[PET-OMat-S (machine-learned potential)] WRh [P4/mmm, #123]: V/N = 14.9 Å³ per atom
[DFT-HSE06] InCu [P63/mmc], at 20 GPa: V/N = 16.0 Å³ per atom
[DFT-r2SCAN] VNb₂ [I4/mmm, #139]: V/N = 16.5 Å³ per atom
[SevenNet-l3i5 (machine-learned potential)] Ag₂ZnSnTe₄ [I4̄, #82]: V/N = 33.1 Å³ per atom
[SevenNet-0 (machine-learned potential)] ordered Sn₀.₅Si₁.₅GeC [Pmm2, #25] (remark: doubtful: it relaxed to a cell whose proportions differ from the given one's by over 8%): V/N = 16.3 Å³ per atom
[SevenNet-l3i5 (machine-learned potential)] CsKPtH₂ [R3m, #160]: V/N = 30.3 Å³ per atom
[LAK] Sn2GeSi5 [P3m1]: V/N = 24.7 Å³ per atom
[PET-OMat-S (machine-learned potential)] ordered In₀.₈Ga₀.₂As₀.₂Sb₀.₈ [R3m, #160]: V/N = 33.9 Å³ per atom
[PET-OMAD-S (machine-learned potential)] AuCuInGaTe₄ [I4̄, #82]: V/N = 29.7 Å³ per atom
[DFT-PBEsol] TaTiSi2C4 [P3m1]: V/N = 11.9 Å³ per atom
[DFT-r2SCAN] BaCuAgO₂ [C2/c, #15]: V/N = 17.5 Å³ per atom
[BEEF-vdW] InSnF₅ [Immm, #71], (001) in-plane biaxial strain of +1.5%: V/N = 22.7 Å³ per atom